[TeOCl(OH)2(H2O)]⁻ dissolved in water, square pyramidal, singlet | B3LYP-D4/C-PCM with 12 explicit outer waters | average tellurium–chlorine bond length 2.857 Å | average tellurium–oxo bond length 1.870 Å | average Te–O distance to the hydroxo ligands 2.007 Å | average Te–OH₂ bond length 2.858 Å | total number of HBs donated to the outer solvating waters 3 | number of hydrogen bonds accepted from outer-sphere water molecules 7